single Ir adatom at a B-type step on Ir(111) with Ti in every other edge site / RPBE (remark: the same calculation in r2SCAN+rVV10 missed its lab check on barriers; the adatom is metastable, as it's lower once it enters or rearranges the surface; the added element's arrangement is assumed) / E_a for hopping on the upper terrace: 0.403 eV / edge-diffusion activation barrier at the lower step edge (hop mechanism): 0.796 eV / activation energy for hopping down over the step edge, starting at the upper edge: 0.579 eV / E_ES (hopping), descent saddle relative to terrace saddle: -0.353 eV / push-out barrier for step descent, from the upper edge: 0.190 eV / ES barrier for descent by exchange, E_saddle(step) − E_saddle(terrace): -0.742 eV